{"compound": "Swarts reagent", "space_group": "P2_12_12_1, orthorhombic", "method": "r2SCAN", "bulk over shear modulus": 1.45, "longitudinal sound speed [km/s]": 2.37, "transverse sound speed [km/s]": 1.42, "mean sound speed [km/s]": 1.57, "Debye temperature [K]": 185, "minimum lattice thermal conductivity [W/(m K)]": 0.45}
{"compound": "intermetallic Sr2GaSn2", "space_group": "C2/m, monoclinic", "method": "r2SCAN", "remark": "metallic, and in good metals electrons carry most of the heat", "bulk over shear modulus": 1.78, "longitudinal sound speed [km/s]": 3.55, "transverse sound speed [km/s]": 2.01, "mean sound speed [km/s]": 2.23, "Debye temperature [K]": 213, "minimum lattice thermal conductivity [W/(m K)]": 0.43}
{"compound": "intermetallic Mg4TaPd5", "space_group": "P4/mmm, tetragonal", "method": "r2SCAN", "remark": "metallic, and in good metals electrons carry most of the heat", "bulk over shear modulus": 2.19, "longitudinal sound speed [km/s]": 4.75, "transverse sound speed [km/s]": 2.53, "mean sound speed [km/s]": 2.83, "Debye temperature [K]": 336, "minimum lattice thermal conductivity [W/(m K)]": 0.87}
{"compound": "WO2(TeO3)", "space_group": "Cc, monoclinic", "method": "r2SCAN", "bulk over shear modulus": 1.55, "longitudinal sound speed [km/s]": 3.81, "transverse sound speed [km/s]": 2.25, "mean sound speed [km/s]": 2.49, "Debye temperature [K]": 307, "minimum lattice thermal conductivity [W/(m K)]": 0.79}
{"compound": "Tl3Cu3Ta2S8", "space_group": "C2", "method": "r2SCAN+rVV10", "bulk over shear modulus": 2.08, "longitudinal sound speed [km/s]": 2.62, "transverse sound speed [km/s]": 1.42, "mean sound speed [km/s]": 1.58, "Debye temperature [K]": 164, "minimum lattice thermal conductivity [W/(m K)]": 0.37}
{"compound": "Zr3TiFe8", "space_group": "R3m", "method": "r2SCAN", "remark": "metallic, and in good metals electrons carry most of the heat", "bulk over shear modulus": 1.62, "longitudinal sound speed [km/s]": 5.86, "transverse sound speed [km/s]": 3.41, "mean sound speed [km/s]": 3.79, "Debye temperature [K]": 462, "minimum lattice thermal conductivity [W/(m K)]": 1.2}
{"compound": "soda niter (NaNO3)", "method": "r2SCAN", "bulk over shear modulus": 2.06, "longitudinal sound speed [km/s]": 4.80, "transverse sound speed [km/s]": 2.60, "mean sound speed [km/s]": 2.91, "Debye temperature [K]": 376, "minimum lattice thermal conductivity [W/(m K)]": 1.1, "experiment": "longitudinal speed of sound = 5.31 km/s (298 K)"}
{"compound": "YVO4", "space_group": "I41/amd", "method": "r2SCAN", "bulk over shear modulus": 2.64, "longitudinal sound speed [km/s]": 7.04, "transverse sound speed [km/s]": 3.53, "mean sound speed [km/s]": 3.96, "Debye temperature [K]": 497, "minimum lattice thermal conductivity [W/(m K)]": 1.4}